Calculated properties

formula & symmetry & case & functional & remark & result \\
\hline
Zr$_{2}$AgNi & P4/mmm, no. 123 & - & EAM (force field) & doubtful: it relaxed to a cell whose proportions differ from the given one's by over 8% & C$_{44}$ 66.39 GPa; ν$_{H}$ 0.346; longitudinal acoustic velocity (polycrystalline average) 4.637 km s⁻¹; aggregate shear-wave velocity V$_{S}$ 2.252 km s⁻¹; Debye temperature from elastic wave velocities 286.6 K \\
NbNiSi & F-43m, no. 216 & at 1.5 GPa & PET-OMAD-S (machine-learned potential) & without LO-TO splitting & highest-frequency Γ mode without LO–TO splitting 305 cm⁻¹ \\
AgBiCl$_{4}$ & - & two-dimensional (2D) nanosheet, on the lattice of NaBiCl4 & RPBE+D3 & doubtful & directional harmonic mean hole mass ⟨1/m$_{h}$*⟩⁻¹ 1.449 m₀ \\
LaYO3 & P-3m1 & - & DFT (PBE) & - & mean atomic volume 15.2 Å3/atom \\
WC-type molybdenum mononitride & - & -1% uniaxial strain along [1-100] & DFT (PBEsol) & - & lowest ω$_{opt}$(Γ) (< 0 if imaginary) 502.5 cm⁻¹ \\
MgCoTi2O6 & R3 & +2.4% uniaxial strain along [1-100] & RPBE & - & largest local magnetic moment (spin contribution) 2.584 Bohr magnetons \\
ordered Sn$_{1.5}$Ge$_{0.5}$C & Imm2, no. 44 & - & PET-MAD-S 1.6 (machine-learned potential) & - & E$_{form}$ 0.68 eV per atom \\
Cs$_{5}$RbCl$_{6}$ & P2/m, no. 10 & - & AM05 & - & effective mass of electrons 0.36 m₀ \\